DFT results

We ran r2SCAN+rVV10 on amorphous Sn44Ga29In27 oxide (remark: a learned potential made the glass) and found that its mass density ρ_m is 6.409 g/cc, its Young's modulus is 124.098 GPa, its average cation coordination is 5.509, its average distance between bonded atoms is 2.054 Å and its ΔE_form is -1.828 eV atom⁻¹.

When amorphous Si48Ta31Al12Ti9 oxide is calculated with a learned potential, the ρ_mass is 3.806 g/cc, the atomic number density is 64.120 atoms/nm³ and the mean coordination of the cations is 4.435.

When Al–Ta–Si–O glass (12.4 at.% Al, 10.8 at.% Ta, 10.4 at.% Si and 66.4 at.% O) is calculated with a learned potential, the ρ_mass is 4.054 g/cc, the atomic number density is 67.136 atoms/nm³ and the mean coordination of the cations is 4.446.

When Ti–Ta–La–O glass (20.6 at.% Ti, 7.9 at.% Ta, 4.3 at.% La and 67.3 at.% O) is calculated with r2SCAN+rVV10 (remark: a learned potential made the glass), the dens. is 5.51 g/cc.

When amorphous Si50La39P11 oxide is calculated with r2SCAN+rVV10 (remark: a learned potential made the glass), the dens. is 4.17 g/cc.

We ran r2SCAN+rVV10 on InGeSe glass (atomic ratio In:Ge:Se = 19:38:43) (remark: a learned potential made the glass) and found that its dens. is 5.28 g/cc.

We ran r2SCAN+rVV10 on In–Si–Al–Zn–O glass (21.2 at.% In, 9.7 at.% Si, 5 at.% Al, 2.7 at.% Zn and 61.4 at.% O) (remark: a learned potential made the glass) and found that its dens. is 5.18 g/cc.

When Si–B–O glass (24.9 at.% Si, 10.2 at.% B and 65 at.% O) is calculated with r2SCAN+rVV10 (remark: a learned potential made the glass), the mass density ρ_m is 2.101 g/cc, the Young's modulus is 53.466 GPa, the average cation coordination is 3.702, the average distance between bonded atoms is 1.561 Å and the ΔE_form is -2.856 eV atom⁻¹.

When GeSiTeS glass (atomic ratio Ge:Si:Te:S = 31:9:43:17) is calculated with r2SCAN+rVV10 (remark: a learned potential made the glass), the dens. is 4.57 g/cc.

We ran r2SCAN+rVV10 on amorphous Ge41Se59 (remark: a learned potential made the glass) and found that its dens. is 4.48 g/cc.

We ran r2SCAN+rVV10 on amorphous Hf90Sr10 oxynitride with 17% N (remark: a learned potential made the glass) and found that its mass density ρ_m is 9.043 g/cc, its Young's modulus is 132.699 GPa, its average cation coordination is 6.208, its average distance between bonded atoms is 2.176 Å and its ΔE_form is -3.329 eV atom⁻¹.

When non-crystalline FeCoB (atomic ratio Fe:Co:B = 47:33:20) is calculated with r²SCAN (remark: a learned potential made the glass), the mass density ρ_m is 7.729 g/cc, the CN_avg is 12.275, the average distance between bonded atoms is 2.454 Å and the ΔE_form is 0.011 eV atom⁻¹.

We ran r2SCAN+rVV10 on Si–Ca–Mg–O glass (21.6 at.% Si, 14.1 at.% Ca, 3.5 at.% Mg and 60.8 at.% O) (remark: a learned potential made the glass) and found that its mass density ρ_m is 2.749 g/cc, its Young's modulus is 72.984 GPa, its average cation coordination is 4.825, its average distance between bonded atoms is 2.011 Å and its ΔE_form is -3.148 eV atom⁻¹.

We ran r2SCAN+rVV10 on amorphous Ge26Sb17Se57 (remark: a learned potential made the glass) and found that its mass density ρ_m is 4.813 g/cc, its Young's modulus is 21.479 GPa, its CN_avg is 2.707, its average distance between bonded atoms is 2.507 Å and its ΔE_form is -0.164 eV atom⁻¹.

We ran r²SCAN on non-crystalline Fe9Ta (remark: a learned potential made the glass) and found that its mass density ρ_m is 8.979 g/cc, its CN_avg is 12.7, its average distance between bonded atoms is 2.633 Å and its ΔE_form is 0.138 eV atom⁻¹.

We ran r2SCAN+rVV10 on GeSbTeSe glass (atomic ratio Ge:Sb:Te:Se = 25:45:16:14) (remark: a learned potential made the glass) and found that its mass density ρ_m is 5.664 g/cc, its Young's modulus is 31.617 GPa, its CN_avg is 3.033, its average distance between bonded atoms is 2.719 Å and its ΔE_form is 0.043 eV atom⁻¹.

When Nb–Hf–Ti–O glass (14.2 at.% Nb, 10.2 at.% Hf, 6.5 at.% Ti and 69 at.% O) is calculated with r2SCAN+rVV10 (remark: a learned potential made the glass), the mass density ρ_m is 5.813 g/cc, the Young's modulus is 100.114 GPa, the average cation coordination is 5.951, the average distance between bonded atoms is 2.013 Å and the ΔE_form is -3.196 eV atom⁻¹.

When Si–Al–O–N glass (32.1 at.% Si, 7.5 at.% Al, 30.2 at.% O and 30.2 at.% N) is calculated with r2SCAN+rVV10 (remark: a learned potential made the glass), the dens. is 2.80 g/cc.

When In–Zn–Ga–O glass (23.1 at.% In, 14.1 at.% Zn, 5.6 at.% Ga and 57.2 at.% O) is calculated with r2SCAN+rVV10 (remark: a learned potential made the glass), the mass density ρ_m is 6.375 g/cc, the Young's modulus is 97.661 GPa, the average cation coordination is 5.043, the average distance between bonded atoms is 2.081 Å and the ΔE_form is -1.731 eV atom⁻¹.

When GeAsTe glass (atomic ratio Ge:As:Te = 36:18:46) is calculated with r2SCAN+rVV10 (remark: a learned potential made the glass), the mass density ρ_m is 5.304 g/cc, the Young's modulus is 26.136 GPa, the CN_avg is 2.927, the average distance between bonded atoms is 2.627 Å and the ΔE_form is 0.070 eV atom⁻¹.

We ran r2SCAN+rVV10 on GaTeS glass (atomic ratio Ga:Te:S = 22:53:25) (remark: a learned potential made the glass; the alloy has partly unmixed) and found that its dens. is 4.89 g/cc.

When amorphous B55Si45 oxide is calculated with r2SCAN+rVV10 (remark: a learned potential made the glass), the mass density ρ_m is 2.035 g/cc, the Young's modulus is 37.180 GPa, the average cation coordination is 3.459, the average distance between bonded atoms is 1.498 Å and the ΔE_form is -2.738 eV atom⁻¹.

We ran r²SCAN on non-crystalline WTa (atomic ratio W:Ta = 79:21) (remark: a learned potential made the glass) and found that its mass density ρ_m is 17.966 g/cc, its CN_avg is 12.833, its average distance between bonded atoms is 2.914 Å and its ΔE_form is 0.344 eV atom⁻¹.

We ran r2SCAN+rVV10 on amorphous In59Sn23Si18 oxide (remark: a learned potential made the glass) and found that its mass density ρ_m is 6.111 g/cc, its Young's modulus is 105.820 GPa, its average cation coordination is 5.466, its average distance between bonded atoms is 2.070 Å and its ΔE_form is -2.009 eV atom⁻¹.

We ran r²SCAN on FeBP glass (atomic ratio Fe:B:P = 56:20:24) (remark: a learned potential made the glass) and found that its mass density ρ_m is 6.349 g/cc, its CN_avg is 10.415, its average distance between bonded atoms is 2.393 Å and its ΔE_form is -0.067 eV atom⁻¹.

When GaGeTeSe glass (atomic ratio Ga:Ge:Te:Se = 8:13:41.1:37.9) is calculated with a learned potential, the ρ_mass is 4.881 g/cc, the atomic number density is 30.184 atoms/nm³ and the ⟨CN⟩ is 2.516.

When amorphous Co59B26P9Fe6 is calculated with r²SCAN (remark: a learned potential made the glass), the mass density ρ_m is 7.681 g/cc, the CN_avg is 11.645, the average distance between bonded atoms is 2.354 Å and the ΔE_form is -0.087 eV atom⁻¹.

We ran r2SCAN+rVV10 on amorphous Sn52Zn48 oxide (remark: a learned potential made the glass) and found that its dens. is 6.19 g/cc.

When InTeSe glass (atomic ratio In:Te:Se = 15:8:77) is calculated with r2SCAN+rVV10 (remark: a learned potential made the glass), the dens. is 4.87 g/cc.

When Si–Mg–Sc–O glass (21.1 at.% Si, 9.4 at.% Mg, 7.2 at.% Sc and 62.3 at.% O) is calculated with a learned potential, the ρ_mass is 2.680 g/cc, the atomic number density is 75.409 atoms/nm³ and the mean coordination of the cations is 4.496.

We ran r2SCAN+rVV10 on amorphous Zn69Sn24Al7 oxide (remark: a learned potential made the glass) and found that its dens. is 5.84 g/cc.

We ran r²SCAN on non-crystalline Mg7Cu3 (remark: a learned potential made the glass) and found that its dens. is 3.24 g/cc.